First-principles data

When C12H13Cl3O (#4) is calculated with r2SCAN+rVV10, the ΔEf is -0.18 eV/atom.
We ran DFT-r2SCAN on La2Zn4Ga3Si (#115) and found that its ΔEf is -0.54 eV/atom.
We ran DFT-r2SCAN on SrPdAg3 (#11) and found that its ΔEf is -0.25 eV/atom.
When SrGe3Cl8 (Cm) is calculated with r2SCAN+rVV10, the ΔEf is -1.34 eV/atom.
We ran DFT-r2SCAN on Sr2Ag3In4Ge (P-4m2) and found that its ΔEf is -0.34 eV/atom.
We ran DFT-r2SCAN on Y8FeGa2 (#12) and found that its ΔEf is -0.19 eV/atom.
We ran r2SCAN+rVV10 on Mn3VSe8 (#166) and found that its ΔEf is -0.71 eV/atom.
When WNi2Rh (#62) is calculated with DFT-r2SCAN, the ΔEf is -0.15 eV/atom.
When Fe6IrPt (#123) is calculated with DFT-r2SCAN, the ΔEf is -0.17 eV/atom.
When Ra3AlO5 (#140) is calculated with DFT-r2SCAN, the ΔEf is -2.72 eV/atom.
When niobium oxytrifluoride (#19) is calculated with DFT-r2SCAN, the ΔEf is -3.26 eV/atom.
We ran r2SCAN+rVV10 on K2YAcTe4 (#10) and found that its ΔEf is -1.70 eV/atom.